DFT results

* pristine Ru(0001), reaction RuO4 → RuO3* + O* at a full inhibitor layer of pyridine (bound by pyridine → pyridine*; 2.5 per nm²), 1.57 nm² cell: rev-vdW-DF2//r²SCAN+rVV10 (remark: not checked against measurements; other bonds change too) reaction energy (from the separated reactants to the adsorbed products) -2.82 eV
* the reaction Mo(Cp)* → Mo* + (Cp)* on Mo(321): optB88-vdW//rev-vdW-DF2 (remark: this method puts whole depositions too far uphill) reaction energy (each species adsorbed separately) -0.34 eV